{"compound": "BaPdNiZn", "space_group": "R3m, #160", "system": "Ca substitutional on Ba, 1 in 8", "method": "optB88-vdW", "density of states within about 0.4 eV of the Fermi energy [states/eV per atom]": 0.562}
{"compound": "Ru4Pt2CoNiAl8", "space_group": "I4/mmm, #139", "method": "DFT (PBEsol)", "total magnetic moment per atom [μ_B/atom]": 0.03}